orthorhombic GaCrMnO$_{4}$ in Imma
functional: r2SCAN
max. atomic spin moment m$_{s}$: 4.350 μ_B

monoclinic HgGeO3 in #12
functional: r2SCAN+rVV10
remark: doubtful: it includes the strain energy of another functional's geometry
formation energy: -1.19 eV/atom